Simulation summary

| Crystal | Space group | Case | Functional | Remark | Result |
|---|---|---|---|---|---|
| YFe4Si2 | P4_2/mnm | (100)-oriented surface, slab thickness = 3.5 Å | HSE06 | doubtful | electron work function 4.32 eV |
| SrMoO4 | P2_1/c | (001)-oriented surface, slab thickness = 3.5 Å | r2SCAN+rVV10 | - | specific surface energy 0.51 J/m^2 |